DFT results

* dried amorphous SiO<sub>2</sub> substrate with exposed, strained silicon sites and 1.4 × 10¹⁴ free OH groups per cm², intact adsorbed pyrrole, θ = 0.69 nm⁻²: r2SCAN on r2SCAN+rVV10 geometries (remark: one small patch, and a learned potential made the glass; the surface is metastable, as it has a lower form) adsorbate-induced VL shift vs. the surface before adsorption -0.96 eV
* hydroxylated α-Al2O3(0001), with 15.3 bridging OH per nm², intact adsorbed CH2, coverage 0.73 per nm²: r2SCAN on r2SCAN+rVV10 geometries (remark: at best metastable, as a reacted form is lower) adsorbate-induced VL shift vs. the surface before adsorption 0.43 eV
* Si(100)-(2×1) slab with one OH at the same end of every dimer in a row and one H at the opposite end, intact adsorbed acetic acid, θ = 0.85 nm⁻²: r2SCAN on r2SCAN+rVV10 geometries (remark: at best metastable, as a reacted form is lower) adsorbate-induced VL shift vs. the surface before adsorption -0.09 eV
* OH-terminated m-HfO<sub>2</sub>(-111) (terminal OH: 2.3 nm⁻², bridging OH: 2.3 nm⁻²), intact adsorbed Si(nPr)(OMe)3, θ = 0.76 nm⁻²: r2SCAN on r2SCAN+rVV10 geometries adsorbate-induced VL shift vs. the surface before adsorption -0.54 eV